| Formula | Symmetry | Case | Functional | Remark | Result |
|---|---|---|---|---|---|
| Zr3S3Se2Te | P3m1 | -1.6% equibiaxial strain in (0001) | rVV10 | without LO-TO splitting | maximum zone-center phonon frequency (no LO-TO splitting) 325 1/cm |
| CdHg5Te6 | P3m1 | -0.8% uniaxial strain along [0001] | DFT-r2SCAN | - | E(ε) − E(0) 0.328 meV/atom; applied uniaxial stress (σ > 0 for tension) -0.362 GPa |